DFT results

We ran optPBE-vdW on a two-dimensional structure of TiSn<sub>2</sub>TaS<sub>8</sub> in P2/m (N = 2 layers) and found that its theoretical bandgap is 0.00 eV.

When the (100) surface of Ca2LaIr in Pnma (11.3 Å film) is calculated with mBEEF, the theoretical bandgap is 0.00 eV.